Calculated properties

Q: What does r2SCAN+rVV10 on rescaled r2SCAN geometries give for B_i migration in Ti5Si3 (P6_3/mcm, hexagonal) (remark: not checked against measurements)?
A: The diffusion barrier along [001] without ZPE correction is 2.90 eV and the migration energy Em along [001] including r2SCAN ZPE is 2.87 eV.